We ran HSE06-D3(BJ)//r2SCAN+rVV10 on the etch step (*N)2SiF2 + HF(g) + NH3(g) → (*N)SiF3 + *NH + NH3(g) (HF breaking the Si-N back bond, with NH3 as the proton's relay; once the site has reacted with 1 HF; the site also has a dative bond to *NH2) on β-Si3N4(0001) surface with 6.0 NH2 and 6.0 NH groups per nm² (1.50 nm² cell) (remark: not checked against measurements) and found that its total co-adsorption energy of the two molecules in the initial state, negative for binding is -1.35 eV, its energy change of reaction, separated reactants to products after desorption is -0.54 eV and its reaction energy before product desorption, relative to the separated reactants is -0.90 eV.
When the etch step (*O)2SiF2 + HF(g) + H2O(g) → (*O)SiF3 + *OH + H2O(g) (HF breaking the Si-O back bond, with H2O as the proton's relay; once the site has reacted with 1 HF) on SiO2 (amorphous, F coverage 4.1 nm⁻²) (at the Si that starts bonded to F at 1.56, F at 1.57, O at 1.60 and O at 1.60 Å, whose 1.60 Å bond breaks, 1.45 nm² cell) is calculated with RPBE//r2SCAN+rVV10 (remark: not checked against measurements; one patch of a glass that a learned potential made; one site of one small amorphous model; the surface is metastable, as it has a lower form), the energy change on co-adsorbing the two unreacted molecules (negative means bound) is -0.21 eV, the ΣE(isolated products) − ΣE(isolated reactants) is -0.24 eV, the energy of the adsorbed products relative to the separated reactants is -0.45 eV and the desorption energy of the gas-phase product is 0.21 eV.